compound	functional	remark	base-10 logarithm of the per-site forward rate constant in s⁻¹ at 200 °C and unit coverages	base-10 logarithm of the per-site forward rate constant in s⁻¹ at 300 °C and unit coverages	base-10 logarithm of the per-site forward rate constant in s⁻¹ at 400 °C and unit coverages	log10 of the site-normalized backward rate constant in s⁻¹ at unit coverages, 300 °C
conversion of the ring substituent CH(CH₂)₂ to CH(CH)(CH₂) in adsorbed cyclo[C(CH(CH₂)₂)CCHC(CH₃)(O)CCH] by O*, with formation of OH*, on Ru(101̄5)	harmonic transition-state theory on rev-vdW-DF2	this method missed its lab check on barriers	-2.9	-0.1	1.9	-0.1